First-principles data

1. monoclinic BiSbGeO₅ in Cm, No. 8: DFT-r2SCAN atomic volume 14.6 Å^3/atom
2. Pd5ZnAs in P4/mmm: DFT-HSE06 density of electronic states g(E) within roughly 0.2 eV on either side of the Fermi level 0.253 states/eV per atom, G_VRH 59.08 GPa, Young's modulus E in the Hill approximation 157.7 GPa, single-crystal elastic constant C11 217.1 GPa, single-crystal elastic constant C12 135.8 GPa, single-crystal elastic constant C13 126.1 GPa
3. tetragonal Ni₂CuAl₄ in I4/mmm, No. 139, on the lattice of Ni2CuZn4: r2SCAN+rVV10 density of electronic states g(E) within roughly 0.2 eV on either side of the Fermi level 0.324 states/eV per atom, maximum atom-resolved spin moment 0.000 Bohr magnetons
4. monoclinic BaSr₄N₂Se₂ in C2/m, No. 12: DFT-r2SCAN (remark: doubtful) average electronic part of the relative permittivity 5.566, long-wavelength refractive index n_∞ averaged over polarisation directions 2.359
5. monoclinic Lu₃Pd₆Ag₂Au in C2/m, No. 12: vdW-DF2 (remark: doubtful: it includes the strain energy of another functional's geometry) E_f -0.68 eV atom⁻¹
6. triclinic AgCuCdSnSe₂S₂ in P1, No. 1: rev-vdW-DF2 (remark: doubtful: it includes the strain energy of another functional's geometry) E_f -0.38 eV atom⁻¹
7. tetragonal B₂PSb in P4̄m2, No. 115: MACE-MPA-0 (machine-learned potential) E_f 0.12 eV atom⁻¹
8. YLuSi2O7 in C2: r2SCAN+D3(BJ)-ATM atomic volume 12.7 Å^3/atom
9. tetragonal BaAuIn₃ in I4mm, No. 107: DFT-r2SCAN atomic volume 27.9 Å^3/atom
10. tetragonal Ti₂NbBi in P4/mmm, No. 123: WC density of electronic states g(E) within roughly 0.2 eV on either side of the Fermi level 0.805 states/eV per atom, avg. Fermi velocity v_F 3.153 10⁵ m/s
11. tetragonal Pt₄AuCu in P4/mmm, No. 123: DFT-PBEsol ρλ figure of merit for basal-plane transport 5.406 10⁻¹⁶ Ω m², ρλ along the c-axis 7.915 10⁻¹⁶ Ω m², isotropic Poisson ratio (VRH) 0.386, longitudinal sound speed in the polycrystalline material 4.081 km/s, polycrystalline transverse sound velocity 1.757 km/s, Θ_D (elastic) 241.1 K
12. tetragonal Ti₂CuSn in P4/mmm, No. 123: DFT-HSE06 E_f -0.24 eV atom⁻¹